Calculations on polar orthorhombic (Pca21) ZrO2 with Ga on 6.25% of the cation sites and compensating vacancies on 1.56% of the O sites (clamped to the polar phase's (001) plane at -2% biaxial strain, in its own lowest orientation, one quasi-random Zr30Ga2O63 cell) with r2SCAN (remark: not checked against measurements) yield an energy relative to the polar orthorhombic Pca2_1 film of -17.7 meV per formula unit.

With PBE0-D3(BJ)/SMD//B3LYP-D4, we obtain for Ga–P oxidation by Br2(aq) in GaP modeled as the Ga(OH)2(H2O)-PH2 cluster (3 further explicit waters, etchant at 1 mol/L, multistep oxidation) (remark: this method missed its lab check; includes the metal's uptake of water; the metal may hold too few waters) a Gibbs energy of the intermediate relative to the separated reactants (with the bond whole and no new group other than water on the metal after the oxidant has split, 25 °C) of -158.8 kJ/mol.